Calculated properties

Calculations on vacancy-compensated Tb-doped Pca2₁ HfO2, Tb on 12.5% of cation sites and vacancies on 3.12% of O sites (stress-free, one quasi-random Hf28Tb4O62 cell) with r²SCAN+rVV10 yield an average effective coordination number of Tb of 6.8, a mean bond length of terbium atoms of 2.306 Å, an average effective coordination number of Hf of 6.5, a mean bond length of hafnium atoms of 2.124 Å, an average effective coordination number of O of 3.3 and a mean bond length of oxygen atoms of 2.138 Å.
Calculations on vacancy-compensated Tb-doped Pca2₁ ZrO2, Tb on 6.25% of cation sites and vacancies on 1.56% of O sites (stress-free, one quasi-random Zr30Tb2O63 cell) with r²SCAN+rVV10 yield an average effective coordination number of Tb of 6.9, a mean bond length of terbium atoms of 2.311 Å, an average effective coordination number of Zr of 6.6, a mean bond length of zirconium atoms of 2.143 Å, an average effective coordination number of O of 3.4 and a mean bond length of oxygen atoms of 2.148 Å.